Simulation summary

* Hf2TiSe6, 2D sheet: r2SCAN+rVV10 calculated minimum direct energy gap 0.380 eV